Calculated properties

SnSi7 [R3m], using the GeSi7 cell parameters
functional: DFT (PBE)
density of states within about 0.2 eV of the Fermi level: 0.089 states/eV per atom

WC-type VN [P-6m2], +2% uniaxial strain along [1-100]
functional: RPBE
density of states within about 0.2 eV of the Fermi level: 0.157 states/eV per atom

PtPd2Cd [C2/m], +2.25% biaxial strain in the (100) plane, other dimensions held
functional: DFT (PBE)
density of states within about 0.2 eV of the Fermi level: 0.875 states/eV per atom
mean Fermi velocity: 3.178 10⁵ m/s

SmB5P [P4mm], uniaxial [001] strain of +1.2%
functional: DFT (PBE)
density of states within about 0.2 eV of the Fermi level: 1.111 states/eV per atom
spin polarisation near the Fermi level: 73.01 %
largest spin moment on one atom: 5.508 μB
energy relative to the unstrained cell: 0.645 meV/atom
uniaxial stress, positive in tension: 1.273 GPa

HfTiCN [R3m], +3.6% [0001] uniaxial strain, lateral dimensions fixed
functional: DFT (PBE)
density of states within about 0.2 eV of the Fermi level: 0.325 states/eV per atom
mean Fermi velocity: 6.166 10⁵ m/s
energy relative to the unstrained cell: 20.37 meV/atom
uniaxial stress, positive in tension: 16.26 GPa

Ga2Pt2TiSr [Imm2], under an applied pressure of 0.5 GPa
functional: DFT (PBEsol)
density of states within about 0.2 eV of the Fermi level: 0.691 states/eV per atom

CuCo [P-6m2], +2.25% equibiaxial strain in (10-10), other strain components zero
functional: DFT (PBE)
density of states within about 0.2 eV of the Fermi level: 0.872 states/eV per atom
mean Fermi velocity: 3.566 10⁵ m/s
spin polarisation near the Fermi level: -62.97 %
largest spin moment on one atom: 1.748 μB

FePdSi4 [R-3m], -0.75% biaxial strain in the (0001) plane
functional: r2SCAN meta-GGA
density of states within about 0.2 eV of the Fermi level: 0.287 states/eV per atom
energy relative to the unstrained cell: 1.596 meV/atom
mean in-plane stress, positive in tension: -2.439 GPa